First-principles data

| compound | symmetry | theory | result |
|---|---|---|---|
| HgNa4P2 | #166 | HSE06 | total magnetic moment per atom 0.0 μ_B/atom |
| germanium difluoride | #19 | HSE06 | calculated minimum direct band gap 5.56 eV |